DFT results

Task: estimate the HSE06 result for monoclinic Cd₂As₃I in C2/c.
Answer: calculated band gap Eg 1.43 eV

Q: What does PBE give for monoclinic CdSe₂O₅ in C2/c?
A: The net magnetization is 0.00 μ_B/atom.